Compound & Space group & Case & Method & Remark & Result \\
\hline
SnZnO$_{2}$ & P$\bar{6}$m2, No. 187 & - & PBE+U & - & DOS within ~0.2 eV of E$_{F}$ 0.193 states/eV per atom; average v$_{F}$ 5.143 10⁵ m/s \\
aluminum antimonide & F$\bar{4}$3m, No. 216 & - & PET-MAD-S 1.6 (machine-learned potential) & - & relative energy E$_{rel}$ (reference: P1 structure) -383.3 meV per atom \\
ScLuTa2O8 & P2 & - & GGA-PBEsol & - & directionally averaged hole effective mass (harmonic mean) 2.211 m₀ \\
CaZnO$_{2}$ & R3m, No. 160 & R3m order with 38% unlike pairs & HSE03 & doubtful: it includes the strain energy of another functional's geometry & relative energy vs. the R$\bar{3}$m ordering with 25% heteroatomic pairs -4.950 meV per atom \\
SnZrGe$_{2}$Si$_{2}$N$_{8}$ & Pm, No. 6 & +1.5% biaxial strain in the (010) plane & GGA-PBE & - & longest Sn bond length in the first coordination shell 2.068 Å; relative change in the (010) interplanar spacing -0.660 % \\
Cu$_{3}$HgC & Pm$\bar{3}$m, No. 221 & +2.4% biaxial strain in the (001) plane & GGA-PBE & - & DOS within ~0.2 eV of E$_{F}$ 0.329 states/eV per atom; energy difference ΔE with respect to the unstrained lattice 9.955 meV per atom; average in-plane stress (tensile positive) 5.015 GPa \\
GaAl$_{3}$P$_{2}$As$_{2}$ & Pm, No. 6 & +2% biaxial strain in the (001) plane & GGA-PBE & - & lowest Γ-point phonon frequency excluding acoustic modes (imaginary reported as negative) 87.48 cm⁻¹; mean electronic dielectric constant ε$_{∞}$ 9.835; long-wavelength index of refraction (isotropic average) 3.136 \\
W$_{3}$MoIr$_{2}$Cu$_{2}$ & Pm, No. 6 & - & r²SCAN & - & cell volume per atom 14 Å3/atom \\